When Ti-substituted Hf0.75Zr0.25O2 with the tetragonal P42/nmc structure and an Ti cation fraction of 6.25% (σ = 0, single SQS configuration, Hf23Zr7Ti2O64) is calculated with DFT (LDA) (remark: not checked against measurements; the atoms moved further after the cell was relaxed, which leaves some stress), the theoretical energy gap (counting any defect levels) is 3.40 eV.
When a substrate-free cubic CeO2 film (Fm-3m fluorite phase, (100) orientation, 6 cation layers) (with 3 adsorbed HF per face in a 29 Å² surface unit cell) is calculated with r2SCAN+rVV10 (remark: not checked against measurements), the γ_surf (mean of both faces, relative to the crystal and free HF at 0 K) is -1.16 J/m2, the energy with respect to fluorite-type bulk (Fm-3m) and isolated HF molecules at 0 K is -354.3 meV per cation and the ΔE per adsorbed HF with respect to the clean film (negative when adsorption is favored) is -1.884 eV.
When gaseous BF3(NHMe2) (name: (dimethylamine)trifluoroboron) is calculated with binary-encounter-Bethe (BEB) theory on G0W0 levels//ωB97X-D3(BJ) (remark: not checked against measurements), the Maxwell-averaged electron ionisation rate coefficient ⟨σv⟩ at Te = 2 eV is 5.6e-17 m³/s, the Maxwell-averaged electron ionisation rate coefficient ⟨σv⟩ at Te = 3 eV is 8.2e-16 m³/s, the Maxwell-averaged electron ionisation rate coefficient ⟨σv⟩ at Te = 5 eV is 8.5e-15 m³/s and the Maxwell-averaged electron ionisation rate coefficient ⟨σv⟩ at Te = 10 eV is 6.2e-14 m³/s.
When an Al atom (in C4H10Al; bonded to 2 C, and to 2 O of the surface) of reacted AlEt3 (split into C4H10Al (on Ga and O) and C2H5 (on Ga)) on bare β-Ga2O3 (010) surface (0.73 nm⁻² coverage) is calculated with HSE06 ΔSCF on r2SCAN+rVV10 geometries (remark: its lab check passed, but had no case like this; the surface is metastable, as it has a lower form; its calibration, in a metal, may not carry over; other products may be lower), the BE(Al 2p3/2) relative to E_vac of the surface prior to adsorption (single-line experimental calibration) is 79.89 eV.
When In on Hf's site next to Si on Hf's site in monoclinic HfO2 (P21/c) (charge 0, spin 1/2, about C1 symmetry, nucleus: In with 6 O at 2.09 to 2.32 Å, part of the defect, 2.95 Å from the atom with the most spin) is calculated with r2SCAN on HSE06 geometries (remark: a lower, rearranged state exists; the isotropic part lacks core polarization), the isotropic hyperfine coupling constant a_iso for ¹¹⁵In is -12.5 MHz and the ¹¹⁵In anisotropic HF coupling A_aniso (A∥ = A_iso + 2A_aniso) is 1.12 MHz.
We ran DFT (r2SCAN) on a chromium substitutional on aluminum in cubic ordered In0.25Al0.75P (P-43m, cubic) (alloy with an ordered atomic arrangement) and found that its Cr local moment for q = -1 (PAW sphere) is 3.20 μB and its Cr local moment for q = -2 (PAW sphere) is 3.49 μB.
We ran DFT (r2SCAN) on tetragonal Sn (I4_1/amd, tetragonal) (β-Sn structure, uniaxial tension along [110], other stress components relaxed) and found that its small-strain Young's modulus is 77 GPa.
We ran LAK + Landauer transport on N at the Σ7 (321)[-111] symmetric tilt grain boundary in fcc Cu (interstitial, 4.18 solute atoms per nm²) (remark: the same calculation in r2SCAN missed its lab check on pure metals' clean boundaries; may not be converged) and found that its excess specific resistance relative to the clean boundary is 0.738 fΩ m², its resistance-area product is 0.900 fΩ m², its mean electron reflectance is 50.7 % and its Landauer conductance per unit area is 0.5627 ×10¹⁵ S/m².
We ran HSE06 on r2SCAN geometries on a Zn atom (bonded to 3 O and 1 H; to 4 O without the defect; 1.75 Å from the defect) at an O vacancy holding one H (charge +1; as H on metal; the missing O was bonded to 1 In and 3 Zn; nearest metals Zn at 1.9 Å, Zn at 2.3 Å, Zn at 2.5 Å, In at 2.8 Å and Zn at 3.8 Å) in amorphous In-Ga-Zn oxide (In:Ga:Zn = 2:1:2) (remark: such values missed their lab check; a learned potential made the glass; the sign means little, as η is near 1) and found that its ⁶⁷Zn quadrupolar coupling constant C_Q is 16.7 MHz.
We ran r2SCAN+rVV10 on a gain peak (mostly the antisymmetric deformation of CH3 bonded to C) in the infrared difference spectrum (after less before, reacting groups only, field normal to the surface, 20 cm-1 line width) of the step N-H* + Hf(NEtMe)4 → N-Hf(NEtMe)3* + HNEtMe on AlN(10-10), with one NH2 on each top Al and one H on each top N (0.9 nm² cell) (remark: not checked against measurements; noisy force constants; the product may have lower forms) and found that its IR band strength gained per cell, quoted for a single line with the same peak height is 3.6 km/mol.
We ran HSE06//r2SCAN+rVV10 on initially clean Ge(100)-p(2×2) with buckled dimers after adsorption of 12.5 S atoms per nm² (surface area of 1.28 nm² per cell) (remark: a rebuilt layer, which a real surface needn't reach; r2SCAN+rVV10 missed its lab check on level shifts) and found that its Ev of the slab's upper half relative to E_vac is -6.16 eV and its LUMO energy of the top half of the slab with respect to the vacuum level is -4.58 eV.
We ran harmonic transition-state theory on optB88-vdW//rev-vdW-DF2 on the reaction Ru(CH2CHCH2)2(cod)* → Ru(CH2CHCH2)(cod)* + CH2CHCH2* on Ru(0001) precovered with 7.5 CO per nm² (1.59 nm² cell, cod: 1,5-cyclooctadiene) (remark: the same calculation in rev-vdW-DF2 missed its lab check on clean surfaces' barriers; the barrier may be too high, as the path starts above the reactants' lowest state; the saddle has no imaginary mode on a rigid slab; a lower path may have been missed; any barrier to entering the layer is left out; the saddle is mainly another motion than the bond's breaking; may be too fast, as any rise to the separated fragments isn't counted) and found that its base-10 logarithm of the reaction probability per incident gas molecule at 300 °C, if not blocked by the layer is 0.0.
We ran rev-vdW-DF2//r2SCAN+rVV10 on the reaction O-Al(iBu)2* + H → O-Al(iBu)* + isobutane (ligand's removal by a hydrogen atom; following O-H* + Al(iBu)3 → O-Al(iBu)2* + isobutane; the grafted Al is bonded to one O and one OH of the surface) on (101) face of α-cristobalite (SiO2) bearing 4.9 single silanols (≡Si–OH) per square nanometre (in-plane supercell area of 1.63 nm²) (remark: not checked against measurements) and found that its ΔE from infinitely separated reactants to infinitely separated products is -1.01 eV, its ΔE_rxn from separated reactants to products still adsorbed on the surface is -1.30 eV and its gaseous product desorption energy is 0.29 eV.
We ran r2SCAN on r2SCAN+rVV10 geometries on a B atom (in BCl2; bonded to 2 Cl, and to Si of the surface) of reacted BCl3 (split into BCl2 (on Si) and Cl (on Si)) on clean silicon (111) surface with its 2×2 adatom–rest-atom reconstruction (0.65 nm⁻² coverage) (remark: the real surface's full reconstruction is left out; other products may be lower; less sure, as electrons probably drifted into a level that the hole pulls down) and found that its Bader charge of B with the core hole (hole charge included) is -0.19 e and its ΔN_Bader of the adsorbate (core-hole state minus ground state, overestimates charge transfer) is 0.81.
When the dissociation of Co(CH2CHCH2)(CO)3* into Co(CH2CHCH2)(CO)2* and CO* on the Si-terminated CoSi2(111) slab precovered by CH2CHCH2 at 6.1 per nm² (in-plane cell area 1.49 nm²) is calculated with r2SCAN+rVV10//rev-vdW-DF2 (remark: the same calculation in rev-vdW-DF2 missed its lab check on clean surfaces' barriers; the surface itself rearranges; a lower path may have been missed), the energy barrier for the surface reaction from the adsorbed initial state is 1.62 eV and the apparent activation barrier, referenced to the gas-phase reactant is 0.91 eV.
When a fluorine substitutional on oxygen adjacent to a titanium vacancy in rutile TiO2 (P4_2/mnm, tetragonal) (q = -3) is calculated with DFT (r2SCAN), the Bader charge on a single O atom at 3.2 Å from the defect centre is -1.02 e, the q_Bader(Ti) averaged over 3 atoms 3.3 Å from the defect center is 2.30 e, the q_Bader(O) averaged over 2 atoms 3.6 Å from the defect center is -1.18 e, the Bader charge on a single Ti atom at 3.7 Å from the defect centre is 2.31 e, the Bader charge on a single O atom at 3.7 Å from the defect centre is -1.18 e and the Bader charge on a single Ti atom at 3.9 Å from the defect centre is 2.30 e.